Computed values

Compound  Space group  Case  measured  Functional  Remark  Result
MnCu2(0001)  No. 164  thickness t = 6.2 Å  -  MACE-MPA-0 (machine-learned potential)  -  E_surf 1.36 J/m2
wurtzite indium(III) nitride  -  substitutional aluminum on the indium site (Al_In), 1 of 18 replaced  -  PBE  -  substitution energy -2.55 eV
Ba2ScTaO6  No. 38  substitutional chlorine on the oxygen site (Cl_O) (next to 2 Ta), 1 of 18 replaced  -  WC  doubtful: it includes the strain energy of another functional's geometry  substitution energy 3.31 eV
hcp yttrium(10-11)  -  thickness t = 10.9 Å  -  r2SCAN  -  density of states N(E) averaged over approximately E_F ± 0.2 eV 2.007 states/eV per atom
vacancy-ordered double perovskite cesium hexachlorozirconate  -  -  formation enthalpy -1992 kJ/mol (298 K)  PBEsol  -  formation energy -2.09 eV per atom
Hf2Sn6PS15  No. 12  middle dopant pair  -  AM05  -  calculated occupied-unoccupied gap 0.113 eV
Cs2GeCl6 (cesium hexachlorogermanate)  -  film, in (111) orientation,, ≈11 Å thick, Cs → Li substitution at the outermost Cs sites  -  PBE  -  conduction band minimum below the vacuum level 5.77 eV
PdTe2  P-3m1  (10-10) surface, 17.6 Å film  -  PBEsol  -  density of states N(E) averaged over approximately E_F ± 0.2 eV 0.445 states/eV per atom
TiW2SnS8  No. 12  -  -  r2SCAN  -  avg. distance from W to its 6 NNs 2.414 Å
Sc2SnO5(0 0 1)  No. 63  thickness t = 15.7 Å  -  LDA  doubtful: it includes the strain energy of another functional's geometry  E_surf 1.60 J/m2
SnWO5  No. 26  -  -  r2SCAN  doubtful  b-axis length 11.83 Å
WTiS2Te2  No. 187  -  -  PBE+D3(BJ)  -  lattice constant a 3.407 Å; c 12.44 Å
Ca2NH (calcium nitride hydride)  No. 164  substitutional silicon on the nitrogen site (Si_N), 1 of 9 replaced  -  SevenNet-l3i5 (machine-learned potential)  -  substitution energy 3.47 eV
ScAlInN3  No. 9  -  -  vdW-DF-cx  doubtful: it includes the strain energy of another functional's geometry  ΔH_mix relative to ScIn2N3 (Cc) and ScAl2N3 (Cc) 24.82 meV/atom
HgS  -  (110) film, about 10 Å thick, with Se for the outermost S  -  HSE06@PBE  -  conduction band minimum below the vacuum level 4.58 eV
AlPO4 (aluminum orthophosphate)  No. 82  substitutional germanium on the aluminum site (Ge_Al), 1 of 5 replaced  -  PBEsol  -  net spin magnetic moment per cell 1 Bohr magnetons; highest spin moment of any atom 0.175 Bohr magnetons